Computed values

Q: What does r2SCAN ΔSCF give for a Zn atom (with a share of the trapped electrons; neighbours O at 1.99, 2.01 and 2.11 Å; nearest metal Zn at 2.53 Å; 1.3 Å from the defect) at an O vacancy (charge 0; the missing O was bonded to 1 Ga and 2 Zn; nearest metals Zn at 1.3 Å, Ga at 1.6 Å, Zn at 1.7 Å, Zn at 3.4 Å and Ga at 3.5 Å) in a-GaZnO (Ga:Zn = 1:2) (remark: not checked against measurements; a learned potential made the glass)?
A: The Zn 2p core-level binding energy shift relative to the Zn average in the defect-free film is 0.18 eV.

Q: What does LAK ΔSCF on r2SCAN geometries give for a Zn atom (with a share of the trapped electrons; neighbours O at 1.97 and 2.03 Å; nearest metal Zn at 2.47 Å; 1.23 Å from the defect) at an O vacancy with one H 2.7 Å away (charge -1; as H on metal; the missing O was bonded to 1 In and 2 Zn; the metals nearest to the vacant site are Zn at 1.2 Å, Zn at 1.8 Å, In at 2.3 Å, Ga at 2.9 Å and Ga at 2.9 Å) in amorphous InGaZnO₄ (remark: not checked against measurements; a learned potential made the glass; metals trap two of the electrons, and in HSE06 such forms are almost never as stable as charge +1; without the cell's charged background, about 0.2 eV higher per unit of positive charge)?
A: The Zn 2p core-level binding energy shift relative to the Zn average in the defect-free film is 0.50 eV.